First-principles data

Calculations on 4H-BaMnO₃ with r2SCAN with spin-orbit coupling, self-consistent yield a self-consistent r2SCAN magnetocrystalline anisotropy constant K of -0.14 MJ/m³ and a self-consistent r2SCAN magnetic anisotropy energy per magnetic atom of -0.057 meV.